{"compound": "AlN(10-10) with each topmost Al capped by one NH2 and each topmost N by one H", "system": "etch step *Al + *NH + HF(g) + H2O(g) → *Al-F + *NH-H + H2O(g) (HF splitting its H-F bond over Al and NH, with H2O as the proton's relay), cell area 0.93 nm²", "method": "HSE06-D3(BJ)//r²SCAN+rVV10", "calculated gap of the thin slab with its surface states (before the step) [eV]": 4.91, "highest occupied level of the slab (before the step, relative to vacuum) [eV]": -5.93, "lowest unoccupied level of the slab (before the step, relative to vacuum) [eV]": -1.01}
{"compound": "β-phase Si3N4 (0001) surface functionalized with NH2 at 6.0 groups/nm² and NH at 6.0 groups/nm²", "system": "etch step (*N)2(*NH)TiF + HCl(g) → (*N)2TiClF···*NH2 (HCl adding across the Ti-N back bond (to *NH); Ti in place of the reacting Si atom), cell area 1.50 nm²", "method": "HSE06-D3(BJ)//r²SCAN+rVV10", "calculated gap of the thin slab with its surface states (before the step) [eV]": 4.07, "highest occupied level of the slab (before the step, relative to vacuum) [eV]": -5.12, "lowest unoccupied level of the slab (before the step, relative to vacuum) [eV]": -1.05, "calculated gap of the thin slab with its surface states (after the step, with any gaseous product gone) [eV]": 3.55, "highest occupied level of the slab (after the step, with any gaseous product gone, relative to vacuum) [eV]": -5.68, "lowest unoccupied level of the slab (after the step, with any gaseous product gone, relative to vacuum) [eV]": -2.13}
{"compound": "α-cristobalite SiO2(101) with 4.9 single silanols per nm²", "system": "etch step (*O)HfF3 + H2O(g) → *OH + HfF3(OH)(g) (H2O breaking the last Hf-O back bond; once the site has reacted with 2 HF; Hf in place of the reacting Si atom; the site also has a dative bond to *OH), 1.63 nm² cell", "method": "HSE06-D3(BJ)//r²SCAN+rVV10", "remark": "the reference surface relaxed to a lower form; the saddle covers only part of the step", "calculated gap of the thin slab with its surface states (at the transition state) [eV]": 7.28}
{"compound": "hydroxylated monoclinic HfO2(-111), with 2.3 terminal OH and 2.3 bridging OH per nm²", "system": "reaction O-H* + BH3 → O-BH2* + H2 (first ligand exchange), 1.31 nm² cell", "method": "HSE06-D3(BJ)//r²SCAN+rVV10", "remark": "other bonds change too", "calculated gap of the thin slab with its surface states (at the transition state) [eV]": 5.91, "calculated gap of the thin slab with its surface states (after the step, with any gaseous product gone) [eV]": 5.68, "highest occupied level of the slab (after the step, with any gaseous product gone, relative to vacuum) [eV]": -7.53, "lowest unoccupied level of the slab (after the step, with any gaseous product gone, relative to vacuum) [eV]": -1.85}
{"compound": "diamond(110) surface, elsewhere covered by H", "system": "reaction C2H2(g) → C2H2* (addition to dangling bonds; one C atom bonds to the bare site) at a bare C atom, an adjacent carbon terminated by hydrogen, lateral cell area 1.07 nm²", "method": "HSE06-D3(BJ)//r²SCAN+rVV10", "remark": "its k-points omit Γ, so the gap may be too wide", "calculated gap of the thin slab with its surface states (before the step) [eV]": 3.05, "highest occupied level of the slab (before the step, relative to vacuum) [eV]": -4.00, "lowest unoccupied level of the slab (before the step, relative to vacuum) [eV]": -0.96, "calculated gap of the thin slab with its surface states (at the transition state) [eV]": 2.25, "calculated gap of the thin slab with its surface states (with the products adsorbed) [eV]": 2.64}
{"compound": "hydroxylated bixbyite In2O3(111), with 3.4 bridging OH per nm²", "system": "reaction O-H* + SiH2Cl2 → O-SiH2Cl* + HCl (first ligand exchange), cell area 1.78 nm²", "method": "r²SCAN+rVV10", "remark": "other bonds change too", "calculated gap of the thin slab with its surface states (after the step, with any gaseous product gone) [eV]": 1.75}
{"compound": "fluorinated wurtzite ZnO(10-10) at an F density of 11.9 per square nanometre", "system": "etch step *ZnF + *O + HF(g) + HF(g) → *ZnF-F + *O-H + HF(g), where F is shared with Zn and Zn (HF splitting its H-F bond over ZnF and O, with a second HF as the proton's relay), r(Zn–O) 1.88, 1.93 and 1.99 Å, r(Zn–F) 2.05 Å in the initial state, 1.34 nm² cell", "method": "HSE06-D3(BJ)//r²SCAN+rVV10", "remark": "the saddle covers only a later part of the step; the saddle may be that of another motion; the surface is metastable, as it has a lower form", "calculated gap of the thin slab with its surface states (at the transition state) [eV]": 2.98}
{"compound": "H-terminated Si(111) (one H per surface Si atom)", "system": "etch step (*Si)3SiI + HI(g) → (*Si)2SiI2 + *SiH (HI breaking the Si-Si back bond), cell area 1.15 nm²", "method": "HSE06-D3(BJ)//r²SCAN+rVV10", "remark": "its k-points omit Γ, so the gap may be too wide", "calculated gap of the thin slab with its surface states (before the step) [eV]": 1.85, "highest occupied level of the slab (before the step, relative to vacuum) [eV]": -5.48, "lowest unoccupied level of the slab (before the step, relative to vacuum) [eV]": -3.63, "calculated gap of the thin slab with its surface states (with the products adsorbed) [eV]": 1.89}
{"compound": "H/4H-SiC(0001) at a coverage of one H on every surface Si site", "system": "etch step (*C)3Si• + CCl4(g) → (*C)3SiCl + CCl3(g) (the dangling bond taking Cl from CCl4), cell area 0.98 nm²", "method": "HSE06-D3(BJ)//r²SCAN+rVV10", "remark": "on the hexagonally stacked one of this polytype's two terraces", "calculated gap of the thin slab with its surface states (before the step) [eV]": 2.21, "highest occupied level of the slab (before the step, relative to vacuum) [eV]": -5.63, "lowest unoccupied level of the slab (before the step, relative to vacuum) [eV]": -3.42, "calculated gap of the thin slab with its surface states (after the step, with any gaseous product gone) [eV]": 3.42, "highest occupied level of the slab (after the step, with any gaseous product gone, relative to vacuum) [eV]": -6.67, "lowest unoccupied level of the slab (after the step, with any gaseous product gone, relative to vacuum) [eV]": -3.25}
{"compound": "bare monoclinic ZrO2(001)", "system": "etch step *ZrCl + HCl(g) → *ZrCl-Cl + H (on 1 O), where Cl is shared with Zr (HCl splitting its H-Cl bond; once the site has reacted with 1 HCl), 1.07 nm² cell", "method": "r²SCAN+rVV10", "remark": "the surface is metastable, as it has a lower form", "calculated gap of the thin slab with its surface states (before the step) [eV]": 3.90, "calculated gap of the thin slab with its surface states (with the products adsorbed) [eV]": 3.71}